First-principles data

We ran HSE06 on r²SCAN geometries on the coherent twin boundary with (111) as the twin plane in cadmium(II) telluride (space group F-43m, #216) (rotation-type twin, free-carrier density 2×10²⁰ e⁻/cm³) (remark: not checked against measurements; the cell has little or no gap) and found that its fault energy per unit area is 5.3 mJ/m².
We ran r²SCAN+rVV10 on a freestanding GaN thin film with (11-20) orientation and 10 cation layers derived from the wurtzite structure (P63mc) (with 1 adsorbed HF per face in a 29 Å² surface unit cell) (remark: not checked against measurements) and found that its mean cation q<sub>Bader</sub> (cation layer 1 from the surface, two-face average) is 1.64 e, its mean cation q<sub>Bader</sub> (cation layer 2 from the surface, two-face average) is 1.63 e, its mean cation q<sub>Bader</sub> (cation layer 3 from the surface, two-face average) is 1.62 e, its mean cation q<sub>Bader</sub> (cation layer 4 from the surface, two-face average) is 1.62 e and its mean cation q<sub>Bader</sub> (cation layer 5 from the surface, two-face average) is 1.62 e.
We ran PBEsol at r²SCAN's lattice on a Mg<sub>Hf</sub>-N<sub>O</sub> pair in monoclinic hafnium dioxide (charge 0, at a 3-fold site of O, C1 symmetry, local vibrational mode: the only one, mainly a stretch of O-N) (remark: its lab check passed, but had no case like this) and found that its wave number within the harmonic approximation is 1054 1/cm.
When the reaction RuO4* → RuO3* + O* on Al-terminated RuAl(100) precovered with 2.8 CH3CH(CH2)CH3 per nm² (1.07 nm² of surface per periodic cell) is calculated with harmonic transition-state theory on optB88-vdW//rev-vdW-DF2 (remark: the same calculation in rev-vdW-DF2 missed its lab check on clean surfaces' barriers; the surface itself rearranges; the layer rearranges into a higher form than its reference, and a lower one may exist; the barrier may be too high, as the path starts above the reactants' lowest state; no saddle, and the path may rise further; may be too fast, as any rise to the separated fragments isn't counted), the 200 °C forward rate constant, log10(k/s⁻¹) is 4.4, the 300 °C forward rate constant, log10(k/s⁻¹) is 6.0 and the 400 °C forward rate constant, log10(k/s⁻¹) is 7.1.